SnSi5 (I-4m2) (+3% uniaxial strain along [001]) was studied in revPBE0, where its computed band gap equals 1.44 eV.
ZrSnPtS₆ (P3m1) was studied in HSE06+D3(BJ), where its computed band gap equals 1.05 eV.
Within AM05, TaNb2N (Cmmm) (on the lattice of TaCr2N) is found to have a computed band gap of 0.00 eV.
rubidium tantalate (RbTaO₃) (R-3) (at the lattice parameters of KTaO₃) was studied in HSE06, where its computed band gap equals 6.16 eV.
Within HSE12s, cubic perovskite BaMoO₃ (uniaxial [001] strain of -1%) is found to have a computed band gap of 0.00 eV.
CaHSCl (P63mc) (on the lattice of SrHSCl) was studied in DD-r2SCANH, where its computed band gap equals 7.00 eV.
Within WC, La2AgSi3 (P-6m2) is found to have a computed band gap of 0.00 eV.
NaCuHgSnSSe₃ (P1) was studied in HISS+SOC, where its computed band gap equals 1.30 eV.
Within r²SCAN, BaRh₂As (R-3m) (at the lattice parameters of BaRh₂Sb) is found to have a computed band gap of 0.00 eV.
Within r²SCAN, La2Zn4AlGa3 (C222) is found to have a computed band gap of 0.00 eV.
Ru₂PtNi (Pmmm) was studied in LDA, where its computed band gap equals 0.00 eV.
Ca₂PdPtGa₄Sn₂ (Amm2) was studied in HSE06, where its computed band gap equals 0.00 eV.